Calculated properties

Compound	Space group	Theory	Remark	Result
Sn₂BaBrF₅	No. 129	DFT (r2SCAN)	-	average electron effective mass 0.56 m_0
SnNi₆Si	No. 123	DFT (r2SCAN)	-	μ0M 0.039 T; spin polarization at EF -56 %
ZrTa3Co2	Fmm2	DFT (r2SCAN)	-	size of the Co NMR quadrupolar coupling CQ 16.0 MHz; position of the highest-frequency peak in the cobalt NQR spectrum 3.38 MHz
ZnPd₃Hf₈	No. 123	DFT (r2SCAN)	-	bulk resistivity times mean free path along the axis where the product is largest 23.5 ×10⁻¹⁶ Ω m²
PaPoO	P4/nmm	hybrid DFT (HSE06)	-	calculated energy gap 0.33 eV
C₁₂H₂₂CoN₄O₆	No. 2	r²SCAN+rVV10	-	site-resolved magnetic moment (Co) 2.60 μ_B
InY₃O	No. 194	DFT (r2SCAN)	-	modulus of rigidity 46.9 GPa; modulus of elasticity 116 GPa; Poisson ratio (ν) 0.24; theoretical density 5.89 g/cc; hydrostatic bulk modulus 73.3 GPa; universal anisotropy factor AU 0.17
TaBa₃LiO₆	No. 167	DFT (r2SCAN)	-	calculated direct gap Eg^dir 3.86 eV; bandgap calculated with spin–orbit coupling (SOC) 3.85 eV
Mo₃W₂Si₃	No. 72	DFT (r2SCAN)	-	spectral position of the reflectivity minimum 520 nm; R at the reflectance dip 51 %
Zr₂KTe₆	No. 38	r²SCAN+rVV10	-	average volume of potassium atoms by Bader partitioning 22.0 Å3; average volume of zirconium atoms by Bader partitioning 15.2 Å3; average volume of tellurium atoms by Bader partitioning 37.4 Å3
Cs₂SeI₄	No. 139	r²SCAN+rVV10	-	energy separation ΔE to the next valence band 0.22 eV
TlCrAsO6	C2	hybrid DFT (HSE06)	-	calculated energy gap 1.95 eV
Ba3Ag8Zn3	Immm	DFT (r2SCAN)	-	hyperbolic window width 0.00 eV; mean ε2 over 800–2500 nm (interband only, no Drude term) 42
Ca4Ag2ZnGa	R-3m	DFT (r2SCAN)	-	N_3d(EF) of Ca in states/(eV·Ca atom) 0.46; N_4d(EF) of Ag in states/(eV·Ag atom) 0.036; N_3d(EF) of Zn in states/(eV·Zn atom) 0.003; N_4s(EF) of Ga in states/(eV·Ga atom) 0.026; N_4p(EF) of Ga in states/(eV·Ga atom) 0.47
In₂MnSe₂S₂	No. 5	r²SCAN+rVV10 shifted to the HSE06 gap	-	refractive index n at 6° from [010] (λ = 589 nm) 2.63; refractive index at 589 nm for light polarized nearly perpendicular to the ab plane 2.66; refractive index at 589 nm in a direction 3° from the a axis 2.72
Mg6NiCoO8	P4/mmm	r²SCAN+U	-	modulus of rigidity 125 GPa; modulus of elasticity 303 GPa; Poisson ratio (ν) 0.21; theoretical density 4.37 g/cc; hydrostatic bulk modulus 176 GPa; universal anisotropy factor AU 0.06
RuK₂Rb₂O₄	No. 12	hybrid DFT (HSE06)	-	calculated direct gap Eg^dir 2.13 eV
BiSbTeO₆	No. 163	DFT (r2SCAN)	-	electric field gradient Vzz at Bi -3.77 ×10²¹ V/m²; EFG asymmetry (Bi) 0.00; size of the Bi NMR quadrupolar coupling CQ 38.5 MHz; position of the highest-frequency peak in the bismuth NQR spectrum 6.41 MHz; electric field gradient Vzz at Sb 5.10 ×10²¹ V/m²; EFG asymmetry (Sb) 0.00
In3Al	P4/mmm	DFT (r2SCAN)	-	bulk resistivity times mean free path along the axis where the product is largest 7.62 ×10⁻¹⁶ Ω m²
SrPdZn	Pnma	DFT (r2SCAN)	-	electric field gradient Vzz at Sr 1.45 ×10²¹ V/m²; EFG asymmetry (Sr) 0.26; size of the Sr NMR quadrupolar coupling CQ 10.7 MHz; position of the highest-frequency peak in the strontium NQR spectrum 1.78 MHz; electric field gradient Vzz at Pd 5.14 ×10²¹ V/m²; EFG asymmetry (Pd) 0.72
LaFeCuC	P4/nmm	DFT (r2SCAN)	With all its spins parallel, the crystal lies 36 meV per spin above this order in r2SCAN, which is far less than in the model. So its spins don't follow the model, and none of these values can be relied on	avg. spin mag. moment per Fe (own + induced) 1.06 μ_B
NiAs-type NiTe	P63/mmc	DFT (r2SCAN)	-	bulk resistivity times mean free path along the axis where the product is largest 12.6 ×10⁻¹⁶ Ω m²
MnPtAsO6	C2/c	r²SCAN+U	-	average volume of manganese atoms by Bader partitioning 8.5 Å3; average volume of platinum atoms by Bader partitioning 12.0 Å3; average volume of arsenic atoms by Bader partitioning 5.9 Å3; average volume of oxygen atoms by Bader partitioning 11.0 Å3
Bi₅Ba₄As₂	No. 10	r²SCAN+rVV10	-	bulk resistivity times mean free path along the axis where the product is largest 39.1 ×10⁻¹⁶ Ω m²
Np₃PaK₄O₁₂	No. 12	DFT (r2SCAN)	-	energy above the convex hull 37 meV atom⁻¹; cohesive energy 5.91 eV/atom; theoretical density 6.71 g/cc; DFT+SOC formation energy -3.095 eV/atom
C₁₂H₁₄N₂O	No. 2	r²SCAN+rVV10 shifted to the HSE06 gap	-	refractive index at 589 nm in a direction 50° from the a axis 1.57; refractive index (589 nm, 23° from c) 1.98; refractive index n at 35° from [010] (λ = 589 nm) 2.22
LuPdIn	P-62m	DFT (r2SCAN)	-	In 5s electron count per atom (filled states) 1.1; band center ε_5s − EF of occupied In states -5.95 eV; In 5p electron count per atom (filled states) 2.3; band center ε_5p − EF of occupied In states -2.55 eV
SmCoSi2	Cmcm	DFT (r2SCAN)	-	average volume of samarium atoms by Bader partitioning 17.4 Å3; average volume of cobalt atoms by Bader partitioning 14.6 Å3; average volume of silicon atoms by Bader partitioning 17.3 Å3
K2NiTeO6	R3	r²SCAN+U	-	effective hole mass parallel to the ab plane 14 m_0
RhAg₃Cl₆	No. 14	DFT (r2SCAN)	-	average electron effective mass 2.00 m_0
Yb6Cl13	C2/c	DFT (r2SCAN)	-	Yb 5d electron count per atom (filled states) 0.9; band center ε_5d − EF of occupied Yb states -5.77 eV; Yb 4f electron count per atom (filled states) 13.8; band center ε_4f − EF of occupied Yb states -0.37 eV; Cl 3p electron count per atom (filled states) 5.4; band center ε_3p − EF of occupied Cl states -5.33 eV
PdMn₃N antiperovskite	-	DFT (r2SCAN)	-	free-carrier plasma frequency 3.06 eV; √⟨v_F²⟩ 3.38 ×10⁵ m/s; product of resistivity and mean free path 18.9 ×10⁻¹⁶ Ω m²